DFT results

At the HSE06 on r2SCAN geometries level, an O atom (bonded to 1 In and 2 Zn at 1.91 to 2.05 Å) in amorphous InGaZnO4 of low density (5.53 g/cm³) (defect-free, quenched sample 3) (remark: such values missed their lab check; a learned potential made the glass) shows a ¹⁷O QCC (C_Q) of 5.22 MHz.

At the DFT-r2SCAN level, an O atom (neighbours In at 2.08 Å (which has 5 O), In at 2.17 Å (5 O), In at 2.31 Å (6 O), In at 2.42 Å (6 O); 2.47 Å from the defect) at an O vacancy (charge +2; the missing O was bonded to 4 In; nearest metals In at 2.3 Å, In at 2.4 Å, In at 2.4 Å, In at 2.8 Å and In at 3.4 Å) in a-In–Ga–Zn–O with cation ratio In:Ga:Zn = 10:1:1 (remark: such values missed their lab check; a learned potential made the glass) shows a ¹⁷O QCC (C_Q) of 2.58 MHz and a quadrupolar asymmetry parameter η_Q of 0.35.